Calculated properties

We ran DFT-PBEsol on Ag2VPO6 (C2/m) and found that its computed band gap is 1.37 eV.
We ran rev-vdW-DF2 on AsTe2 (C2/m) (-1% [100] uniaxial strain) and found that its energy relative to the unstrained cell is 0.489 meV/atom and its uniaxial stress, positive in tension is -0.505 GPa.
When Pb3O4 (Pbam) (pressure: 6 GPa) is calculated with DFT-PBEsol, the hole mass (harmonic mean over directions) is 0.282 m_e.
When Ba2SnGeO6 (P4/mmm) is calculated with SOGGA (remark: doubtful: it includes the strain energy of another functional's geometry), the formation energy is -2.28 eV/atom.